Compound; Case; Theory; Remark; Segregation energy from a substitutional site in bulk TiN (negative if bound) (most stable site) [eV]
C substituting for N at the Σ5 (210)[001] symmetric tilt grain boundary in rock-salt TiN; one impurity atom per 0.80 nm²; r²SCAN; not checked against measurements; -0.07